Calculated properties

crystal & symmetry & method & Curie transition temperature [K] & mean-field transition temperature T_MF [K] & Weiss constant θ [K] & bandwidth of the spin-wave dispersion [meV] \\
\hline
rhombohedral Pd4Pt & R-3m & r²SCAN & 389 & 476 & 473 & 836 \\